DFT results

Task: estimate the PBEsol on HSE06 geometries result for vanadium substituting for silicon paired with arsenic substituting for silicon in 4H-SiC (4H polytype, charge +1, spin 1/2, on the hexagonal site of Si and the quasi-cubic site of Si, about Cs symmetry, nucleus: Si with 4 C at 1.87 to 1.89 Å, 3.11 Å from the atom with the most spin, mean of 2 alike) (remark: the isotropic part lacks core polarization).
Answer: ²⁹Si a_iso -12.7 MHz and ²⁹Si anisotropic hyperfine parameter b (with A∥ = a + 2b) -0.82 MHz